| crystal | symmetry | case | functional | remark | result |
|---|---|---|---|---|---|
| ScSbTe | #139 | chlorine at the tellurium position, 1 in 10 | r2SCAN+D3(BJ) | doubtful | substitution energy E_sub -1.07 eV |
| HfNi2Si2 | #139 | copper at the silicon position, 1 in 10 | vdW-DF-cx | - | density of states within about 0.4 eV of the Fermi energy 0.607 states/eV per atom |
| NbMoSi | #189 | manganese at the molybdenum position, 16.7% Mn | r2SCAN | - | density of states within about 0.4 eV of the Fermi energy 0.371 states/eV per atom |
| α-Pt2Si | - | indium at the platinum position, 1 in 16 | r2SCAN+SOC | - | density of states within about 0.4 eV of the Fermi energy 0.320 states/eV per atom |
| Ca5Ag4Zn | #123 | - | optB88-vdW | - | density of states within about 0.2 eV of the Fermi energy 0.743 states/eV per atom |
| CaCrF5 | #15 | - | PBEsol | - | highest spin moment of any atom 2.466 Bohr magnetons |
| CaAuInGa | C2/m | (100) surface, 5.2 Å film | r2SCAN | doubtful: it includes the strain energy of another functional's geometry | E_surf 0.81 J/m² |
| Zr8ZnN4 | #2 | neutral zirconium vacancy (site 1 of 2), 26-atom cell | r2SCAN | - | mean radial displacement of the defect's first coordination shell (positive outward) 0.017 Å; max. displacement of host atoms 0.118 Å |
| WSSe | #58 | ultrathin sheet, 1 layer | sX-LDA | - | ionization potential 5.86 eV |
| Zr3Ir2PdAl3 | - | slab model of the (10-10) surface, about 12 Å thick (on the ordered crystal's own axes), with Ti for the outermost Zr | optPBE-vdW | - | calculated bandgap 0.00 eV |
| LiFeSn2O6 | #15 | (001) facet, 11.0 Å film | HSE06 | not the ground state | calculated bandgap 2.61 eV |
| SbGaS2Te | #9 | (010) facet, 13.9 Å film | N12 | - | CBM depth below vacuum 3.92 eV |
| Cs4Au2AsSb | Amm2 | neutral Au-on-Sb antisite, 32-atom cell | HSE06 | - | calculated largest gap near EF 0.910 eV; calculated energy separation between the highest filled and lowest empty states 0.910 eV |
| delafossite AgInO2 | #166 | calcium at the silver position, 1 in 7 | r2SCAN+D3(BJ)-ATM | - | substitution energy E_sub -3.23 eV |
| Y4AgZn | P4/mmm | - | r2SCAN | - | density of states within about 0.2 eV of the Fermi energy 1.293 states/eV per atom |
| LaYSeS | #160 | - | LDA | - | density of states within about 0.2 eV of the Fermi energy 0.413 states/eV per atom; average Fermi velocity 5.255 10⁵ m/s |
| ordered PbSnSe0.5Te1.5 | #1 | chlorine at the selenium position, 1 in 4 | r2SCAN | doubtful: it includes the strain energy of another functional's geometry | substitution energy E_sub -0.09 eV |
| Y4InSnC2 | #187 | (11-20) facet, 8.9 Å film | r2SCAN | doubtful | density of states within about 0.2 eV of the Fermi energy 0.451 states/eV per atom |
| CrB-type YGe | - | (100) facet, 6.4 Å film | optPBE-vdW | - | density of states within about 0.2 eV of the Fermi energy 1.147 states/eV per atom |
| Nb3Si2 | #127 | (101) facet, 7.7 Å film | PBEsol | - | density of states within about 0.2 eV of the Fermi energy 0.685 states/eV per atom |
| Nb2Ni3Si | P63/mmc | (10-10) surface, 4.2 Å film | PBEsol | - | density of states within about 0.2 eV of the Fermi energy 1.306 states/eV per atom |
| IrRhZnSn | #216 | (110) facet, 4.4 Å film | LDA | - | work function 5.07 eV |
| FeCo6Ga5 | #65 | (010) facet, 6.0 Å film | r2SCAN | - | density of states within about 0.2 eV of the Fermi energy 0.691 states/eV per atom; spin polarization near EF -50.70 %; highest spin moment of any atom 2.829 Bohr magnetons |
| Ba3FeBi2O9 | #164 | neutral oxygen vacancy (next to 2 Bi), 30-atom cell, from the pure elements | MS0 | doubtful: it includes the strain energy of another functional's geometry | formation energy E_f 1.75 eV |
| Mo3P | #5 | sulfur at the phosphorus position, 1 in 8 | BEEF-vdW | - | density of states within about 0.4 eV of the Fermi energy 0.721 states/eV per atom |
| VGa2 | #70 | - | r2SCAN | - | formation energy per atom -0.09 eV per atom |
| ordered Si0.5Ge0.5 | #8 | (010) facet, 3.9 Å film, hydrogen-capped | HSE06@PBE | - | ionization potential 5.39 eV |
| SrSnO3 | C2221 | - | r2SCAN | - | lattice parameter along the a axis 5.771 Å; length of lattice vector b 10.02 Å; lattice parameter c 9.787 Å |
| ordered Ta0.75Nb0.25W | #107 | - | PET-OMat-S (machine-learned potential) | - | speed of sound (shear waves, polycrystal) 2.104 km/s; Debye temperature derived from elastic moduli 273.5 K |
| Fe3Pd13 | #38 | neutral palladium vacancy (site 4 of 7), 32-atom cell | HSE06 | - | density of states within about 0.4 eV of the Fermi energy 0.435 states/eV per atom; spin polarization near EF -53.32 %; total spin magnetic moment of the cell 28.77 Bohr magnetons; highest spin moment of any atom 3.831 Bohr magnetons |
| Pb4CdTeS4 | #71 | - | r2SCAN | - | harmonic mean of the directional hole effective masses 0.201 m_e |
| Li | - | slab model of the (0001) surface, about 15 Å thick, with Mn for the outermost Li | AM05 | - | work function 3.42 eV |